DFT results

At the PBEsol on HSE06 geometries level, an O vacancy (charge 0; 3.2 Å into the amorphous Al2O3 from the interface at the N face (000-1) of Al0.25Ga0.75N; nearest its centre are Al at 1.7 Å, Al at 2.2 Å and Al at 2.3 Å) in a stack of Al2O3-covered Al0.25Ga0.75N(0001) (remark: atoms' shifts narrowly missed their lab check; one small model of the interface; the glass has partly ordered) shows a change in initial-state Al 2p binding energy caused by the defect at one atom 1.7 Å from its centre of -0.34 eV, a change in initial-state Al 2p binding energy caused by the defect at one atom 2.2 Å from its centre of -0.02 eV, a change in initial-state Al 2p binding energy caused by the defect at one atom 2.3 Å from its centre of 0.03 eV, a change in initial-state O 1s binding energy caused by the defect at one atom 2.5 Å from its centre of 0.16 eV, a change in initial-state O 1s binding energy caused by the defect at one atom 2.7 Å from its centre of 0.02 eV and a change in initial-state Al 2p binding energy caused by the defect at one atom 2.7 Å from its centre of -0.03 eV.
According to PBEsol on r2SCAN geometries, an O vacancy (3.8 Å into the amorphous Al2O3 from the electrode's outer plane; nearest its centre are Al at 2.1 Å, O at 2.4 Å and O at 2.4 Å) in a stack of amorphous Al2O3 sandwiched between TiN(001) electrodes with 5.2 additional O atoms/nm² (remark: atoms' shifts narrowly missed their lab check; one small model of the interface; the stack has a lower, rebuilt form) has a change in initial-state Al 2p binding energy caused by the defect at one atom 2.7 Å from its centre of 0.55 eV, an initial-state O 1s core-electron binding energy shift (ΔCEBE) induced by the defect on one atom lying 2.8 Å from its centre, the lower in value of 2 classes at that radius of -0.94 eV, an initial-state O 1s BE shift due to the defect for the atom with the higher of 2 distinct values 2.8 Å from its center of 0.36 eV, a change in initial-state Al 2p binding energy caused by the defect at one atom 2.8 Å from its centre of 0.09 eV, an initial-state O 1s core-electron binding energy shift (ΔCEBE) induced by the defect on one atom lying 2.9 Å from its centre, the lower in value of 2 classes at that radius of 0.15 eV and an initial-state O 1s BE shift due to the defect for the atom with the higher of 2 distinct values 2.9 Å from its center of 0.32 eV.